DFT results

Formula	System	Theory	Remark	Result
bulk GaAs (F-43m) in which Cd substitutes for 6.25% of the Ga (N_Cd = 1.4×10²¹ cm⁻³)	periodic array of neutral dopants, at the undoped r2SCAN lattice, no spin-orbit coupling	LAK on r2SCAN geometries	not checked against measurements	M_rms·V_cell for dopant scattering of holes (q = 0.78 Å⁻¹, states 0.29 eV from Ev) 100 eV Å³
(0001) surface of β-Si3N4 bearing 6.0 NH2 and 6.0 NH per square nanometer	band of the Si-N stretch of NH2 bonded to Hf and Si (mixed with the motion of the slab's own bonds; 4 modes per cell) at the reacting site after the step N-H* + Hf(OMe)4 → N-Hf(OMe)3* + MeOH, 1.5 nm² cell	r2SCAN+rVV10	such values missed their lab check in r2SCAN+rVV10; the product may have lower forms	minimum harmonic wavenumber among the band's modes 792 1/cm; harmonic wavenumber of the highest mode in the band 838 1/cm; harmonic wavenumber for polarization perpendicular to the surface 835 1/cm; band position (harmonic, electric vector parallel to the surface) 816 1/cm
CN adsorbed on Pt(111)	-	r2SCAN+rVV10//rev-vdW-DF2	the same calculation in rev-vdW-DF2 missed its lab check	ΔEf (vs. CH4(g), NH3(g), H2(g)) 2.73 eV
surface reaction cyclo[CH(SiI)CHCHCHCH]* → cyclo[CH(Si)CHCHCHCH]* + I* over the Si-terminated (111) plane of CoSi2	-	harmonic transition-state theory on optB88-vdW//rev-vdW-DF2	the same calculation in rev-vdW-DF2 missed its lab check on barriers	log10 of the rate constant of the forward reaction in s⁻¹ at 200 °C 10.7; log10 of the rate constant of the forward reaction in s⁻¹ at 300 °C 11.4; log10 of the rate constant of the forward reaction in s⁻¹ at 400 °C 11.9; log10 of the reverse reaction rate per site in s⁻¹ at unit coverages and 300 °C 7.8